An O atom (bonded to N, and to Ti of the surface) of intact adsorbed N2O on bare C54-TiSi2(001) (coverage 0.64 per nm²) was studied in RPBE ΔSCF on r2SCAN+rVV10 geometries (remark: not checked against measurements; the thin slab distorts; the surface is metastable, as it has a lower form; at best metastable, as a reacted form is lower), where its chemical shift of the oxygen 1s binding energy relative to oxygen bonded to nitrogen in N₂O vapour, corrected by adding the work function of the adsorbate-free surface equals -6.91 eV.
A random distribution of N on the C sublattice of TaC (tantalum carbide) [Fm3̄m, no. 225] (defect-to-lattice-site ratio 5.8:100, corresponding to 12% of the carbon positions) was studied in DFT-PBEsol, where its RMS atomic displacement from lattice sites equals 0.03 Å and its largest principal strain against the perfect crystal at equal volume (in any cell, uncertain by up to 2 points) equals 0.1 %.
Within r2SCAN + defect scattering theory, Ti on Al's site in CuAl [C2/m] (the 4i Al site whose nearest neighbor is Cu at 2.43 Å, cell with β = 125°) (remark: not checked against measurements) is found to have a Tr(Δρ_0)/(3c) (c → 0) of 24.4 μΩ cm per at.%, a dρ_0,a/dc (c → 0) of 30.1 μΩ cm per at.%, a dρ_0,b/dc (c → 0) of 20.3 μΩ cm per at.% and a c-axis residual resistivity per atomic percent in the dilute limit of 23.2 μΩ cm per at.%.
gaseous RuI(CO)4 (name: tetracarbonyliodoruthenium) was studied in ωB97X-D3(BJ), where its Hirshfeld spin population ρ_s of each carbonyl equals 0.07.
Within transition-state theory on PBE0-D3(BJ) on r2SCAN+rVV10 geometries, one Ar atom in organosilicate glass (SiCOH) with CH2 as a quarter of its bridges (modelled as Si32C16O48H32) (remark: not checked against measurements; the glass is a bond-switching model; may hold only below about 10^5 Pa; uncertain by an order of magnitude or more; a real film may be far more permeable) is found to have a log10 P (P in mol m⁻¹ s⁻¹ Pa⁻¹, dilute gas, 25 °C, median of 5 cells) of -25.6.
Within RPBE//r2SCAN+rVV10, Cl adsorbed on clean Cu(100), coverage 7.9 nm⁻² (surface unit cell of 1.01 nm²) (remark: r2SCAN+rVV10 missed its lab check on level shifts) is found to have a work function Φ of 5.10 eV and a ΔΦ relative to the unmodified surface of 0.76 eV.
Within r2SCAN+rVV10, a 2-atom Co cluster on TiN(111) terminated by a complete NH layer at the positions of the next N layer (minimum-energy configuration found, non-reacted with the surface) (remark: this method missed its lab check; rests on an intact structure that is metastable against reacting with the surface; an idealized termination) is found to have an E_b/n relative to isolated adatoms (positive = attractive) of 0.07 eV, an E_detach (one atom to an isolated adatom) of 0.14 eV and an E_b = (E_slab + n E_atom − E_cluster/slab)/n of 3.10 eV.
Within r2SCAN+rVV10, the band of the wag of NH2 bonded to Hf and Si (one mode per cell) at the reacting site after the step N-H* + Hf(NEtMe)4 → N-Hf(NEtMe)3* + HNEtMe on β-Si₃N₄(0001) with 6.0 NH₂/nm² and 6.0 NH/nm² (1.5 nm² supercell) (remark: such values missed their lab check in r2SCAN+rVV10; the product may have lower forms) is found to have a harmonic vibrational wavenumber ν̃ of 834 1/cm.
An N atom (bonded to 3 Si at 1.68 to 1.76 Å; 3.8 Å from the defect's centre; 3.7 Å into the amorphous Si3N4 from the interface) at a Si dangling bond (backed by two N and one O) (charge -1; 0.2 Å into the amorphous Si3N4 from the interface) in a stack of SiO2 on Si3N4 was studied in HSE06 ΔSCF (remark: atoms' shifts narrowly missed their lab check; one small model of the interface), where its N 1s CLS vs. mean BE inside defect-free a-Si₃N₄ equals -0.52 eV.
The reaction Zr(NH2)2* + 2 F* → Zr vacancy + ZrF2(NH2)2(g) at a top Zr atom (originally bonded to 6 F) on β-ZrF₄ (100) surface (surface unit cell of 1.54 nm²) was studied in ωB97M-V//r2SCAN+rVV10 (remark: not checked against measurements; a state may be metastable), where its energy change on desorption of the etch product equals 4.21 eV.
Within r2SCAN+rVV10, Pca2₁ HfO₂ with 6.25% Ti on the cation sites ((111) film with ε_xx = ε_yy = +2% in the film plane, one quasirandom Hf₃₀Ti₂O₆₄ supercell, monodomain, index 1 for the long axis, index 3 for the polarization direction relative to fluorite) (remark: not checked against measurements) is found to have a piezoelectric constant e33 of -1.91 C m⁻², a piezoelectric constant e31 of -3.57 C m⁻², a piezoelectric constant e32 of -2.19 C m⁻², a piezoelectric constant e15 of -0.68 C m⁻² and a piezoelectric constant e24 of 0.53 C m⁻².
the (010) surface of β-Ga₂O₃, hydroxylated with 5.8 terminal and 5.8 bridging OH groups per nm², following replacement of 5.8 of these groups per nm² with bromine atoms (surface unit cell of 1.37 nm²) was studied in RPBE//r2SCAN+rVV10, where its shift of the vacuum level from the unmodified surface, relative to the potential deep in the slab equals 1.10 eV.
Within DFT (LDA), the antipolar Pbca phase of Hf₀.₇₅Zr₀.₂₅O₂ with uncompensated oxygen vacancies at 4.69% of the oxygen sites (cell and ions relaxed to zero stress, single Hf₂₄Zr₈O₆₁ SQS cell) (remark: not checked against measurements) is found to have a calculated VBM–CBM gap (counting any defect levels) of 0.98 eV.
Ir adatom on free-standing graphene with a 21.8° tilt grain boundary of pentagon-heptagon pairs (where the atom settles on the sheet) was studied in r2SCAN+rVV10 (remark: this method missed its lab check), where its absolute out-of-plane displacement from the sheet mid-plane equals 1.84 Å.
H₃O⁺-mediated Zr–O bond hydrolysis in Zr(OH)₂F–OZr(OH)₃ (ZrO₂ cluster model) in aqueous solution (microsolvated by 3 additional H2O, c(etchant) = 1 mol/L, bond hydrolysis) was studied in ωB97M-V/SMD//B3LYP-D4 (remark: this method missed its lab check; the metal has fewer neighbors than in many solids, so may react far more easily than its film; the metal may hold too few waters; ωB97M-V's barriers on metals are below measured ones; forms with a further bridge, which can be much lower, were left out), where its electronic part (gas phase) of the Gibbs activation barrier at 25 °C equals 52.7 kJ/mol, its implicit-solvent correction to the activation free energy at 25 °C equals 6.9 kJ/mol, its zero-point component ΔE_ZPE of the Gibbs activation energy at 25 °C equals -2.6 kJ/mol, its thermal enthalpy term ΔH‡_therm of the Gibbs energy of activation at 25 °C equals -3.3 kJ/mol and its ΔG‡ − ΔH‡ at 25 °C (entropic term, −TΔS‡) equals 7.2 kJ/mol.
the second intermediate in the aqueous cleavage of the Si-H bond of Si(OH)F2-H by HF2⁻ (3 further explicit waters, etchant at 1 mol/L, associative path; at this point: adduct) was studied in ωB97M-V/SMD//B3LYP-D4, where its Si(central)–H(leaving) Wiberg index equals 0.78, its charge of the central Si in Knizia's intrinsic atomic orbital scheme equals 1.72 e and its IAO charge on the leaving H equals -0.32 e.